DFT results

* an N vacancy near the interface of Si3N4 on the polar faces of Al0.25Ga0.75N, 3.9 Å into the Al0.25Ga0.75N from interface 1, the metal face, (0001), of Al0.25Ga0.75N against Si3N4, at a site bonded to 4 Ga: HISS (remark: one site in one model; the same calculation in HSE06 missed its lab check) disproportionation energy U_eff for 2 D^q → D^(q+1) + D^(q−1), q = +2 -0.08 eV, disproportionation energy U_eff for 2 D^q → D^(q+1) + D^(q−1), q = +1 2.53 eV, disproportionation energy U_eff for 2 D^q → D^(q+1) + D^(q−1), q = 0 0.28 eV
* interstitial H near the interface of SiO2 on 4H-SiC(11-20), 1.8 Å into the amorphous SiO2 from interface 1, bonded to 1 O at charge +1, bonded to 1 O at charge -1: HISS (remark: one site in one model; its rebonding leaves an atom further out short of a bond; the defect moves or rebonds away from this site; the H stays a proton, with its electrons on the stack's own atoms; its depth differs with its charge; the same calculation in HSE06 missed its lab check) disproportionation energy U_eff for 2 D^q → D^(q+1) + D^(q−1), q = 0 -0.54 eV
* oxygen vacancy near the Al2SiO5/GaN(0001) interface, 2.5 Å into a-Al2SiO5 from interface 2, N-face GaN(000-1)/a-Al2SiO5, site bonded to 1 Al and 1 Si: hybrid DFT (HSE06) (remark: one site in one model; a nearby site is lower; a lower state of another sort isn't counted; not converged with the cell's size; a lower structure may be missing; this method missed its lab check) disproportionation energy U_eff for 2 D^q → D^(q+1) + D^(q−1), q = +1 -0.34 eV
* O vacancy near the interface of SiO2 on Si3N4 (model 2), d = 0.6 Å from interface 1 into a-SiO2, local coordination 2 × Si: hybrid DFT (HSE06) (remark: one site in one model; this method missed its lab check) disproportionation energy U_eff for 2 D^q → D^(q+1) + D^(q−1), q = +1 -0.19 eV, disproportionation energy U_eff for 2 D^q → D^(q+1) + D^(q−1), q = 0 2.77 eV, disproportionation energy U_eff for 2 D^q → D^(q+1) + D^(q−1), q = -1 1.24 eV
* O interstitial defect near the Al2O3–GaN(0001) interface, 5.4 Å into the GaN from interface 2, the N face, (000-1), of GaN against Al2O3, bonded to 4 Ga at charge +2, bonded to 2 Ga + 1 N at charge 0: TASK (remark: one site in one model; includes a wider rearrangement of the stack; the defect moves or rebonds away from this site; the same calculation in HSE06 missed its lab check) disproportionation energy U_eff for 2 D^q → D^(q+1) + D^(q−1), q = +1 0.25 eV
* Ge on Si's site near the interface of HfO2/SiO2 on Si(001), 0.7 Å into the amorphous SiO2 from interface 2, the first interface of SiO2 with HfO2, at a site bonded to 4 O: TASK (remark: one site in one model; includes a wider rearrangement of the stack; not converged with the cell's size; the same calculation in HSE06 missed its lab check) disproportionation energy U_eff for 2 D^q → D^(q+1) + D^(q−1), q = -1 -1.06 eV